Calculated properties

Compound & Space group & Method & Computed band gap [eV] \\
\hline
Zr$_2$Sn & I4/mmm & r2SCAN & 0.00 \\